Calculated properties

According to MACE-MPA-0 (machine-learned potential), Cu7InO4 in C2/m, #12 (-3% biaxial (100) strain at constant perpendicular cell length) has an energy relative to the unstrained structure of 11.42 meV per atom and a mean in-plane stress (negative in compression) of -4.571 GPa. According to PBE+D3(BJ), NbSSe in P-6m2 (+1.5% biaxial strain in the (0001) plane) has an energy relative to the unstrained structure of 5.282 meV per atom and a mean in-plane stress (negative in compression) of 3.070 GPa. According to PET-MAD-S 1.6 (machine-learned potential), hexagonal lithium iodide (under biaxial strain of -0.75% in the (0001) plane) has an energy relative to the unstrained structure of 0.225 meV per atom and a mean in-plane stress (negative in compression) of -0.129 GPa. According to GFN1-xTB (tight binding), a 2D form of MoSe2 (molybdenum diselenide) (isotropic in-plane strain of -1%) has an energy relative to the unstrained structure of 1.938 meV per atom and a mean in-plane stress (σ_xx + σ_yy)/2 (negative in compression) of -0.960 N/m. At the GGA-PBE level, Na3AsS4 (sodium thioarsenate) in P-421c, #114 (under biaxial strain of -1.2% in the (100) plane) shows an energy relative to the unstrained structure of 1.228 meV per atom and a mean in-plane stress (negative in compression) of -0.575 GPa. At the MACE-MPA-0+D3(BJ) (machine-learned potential) level, AsGa3O12P2 in C2, #5 (+1.6% biaxial (100) strain at constant perpendicular cell length) shows an energy relative to the unstrained structure of 1.868 meV per atom and a mean in-plane stress (negative in compression) of 1.351 GPa. At the PET-MAD-S 1.6 (machine-learned potential) level, Al2TaTi in Amm2, #38 (+2% biaxial (010) strain at constant perpendicular cell length) shows an energy relative to the unstrained structure of 11.77 meV per atom and a mean in-plane stress (negative in compression) of 5.541 GPa. At the GGA-PBEsol level, As4Ga8NP3 in R3m, #160 (+1.5% biaxial (0001) strain at constant perpendicular cell length) shows an energy relative to the unstrained structure of 5.392 meV per atom and a mean in-plane stress (negative in compression) of 2.769 GPa. At the PET-OMAD-S (machine-learned potential) level, IrCu2Al3 in Cmmm (+3.6% biaxial strain in the (001) plane, other dimensions held) shows an energy relative to the unstrained structure of 30.48 meV per atom and a mean in-plane stress (negative in compression) of 9.442 GPa. At the PET-OMat-S (machine-learned potential) level, ordered ZnS0.5Se0.5 in P-4m2, #115 (+2.25% biaxial (001) strain at constant perpendicular cell length) shows an energy relative to the unstrained structure of 9.029 meV per atom and a mean in-plane stress (negative in compression) of 2.801 GPa. At the PET-MAD-S 1.6 (machine-learned potential) level, HfMn2 in P63/mmc, #194 (under biaxial strain of +2% in the (11-20) plane) shows an energy relative to the unstrained structure of 6.275 meV per atom and a mean in-plane stress (negative in compression) of 3.942 GPa. At the GGA-PBEsol level, orthorhombic copper zinc silicon sulfide (under biaxial strain of -3.6% in the (001) plane) (remark: doubtful) shows an energy relative to the unstrained structure of 25.55 meV per atom. According to PET-OMAD-S+D3(BJ) (machine-learned potential), ordered Ba0.5Sr0.5HfO3 in P4/mmm, #123 (+2% uniaxial strain parallel to [110]) has an energy relative to the unstrained structure of 4.093 meV per atom and a uniaxial tensile stress (negative in compression) of 4.733 GPa. According to BLYP, HT-lithium cobalt oxide (under biaxial strain of -1% in the (11-20) plane) has an energy relative to the unstrained structure of 1.527 meV per atom and a mean in-plane stress (negative in compression) of -2.990 GPa. According to GGA-PBEsol, ordered Cs0.5Rb0.5Os2O6 in I-4m2, #119 (under biaxial strain of -3% in the (001) plane) (remark: doubtful: the cells may differ in a second way, such as a distortion that only some of them made, so their differences needn't come from the stated change) has an energy relative to the unstrained structure of 18.06 meV per atom. At the PET-OMat-S (machine-learned potential) level, Mo2IrCo in P3m1 (-0.5% biaxial strain in the (0001) plane) shows an energy relative to the unstrained structure of 1.019 meV per atom and a mean in-plane stress (negative in compression) of -2.304 GPa.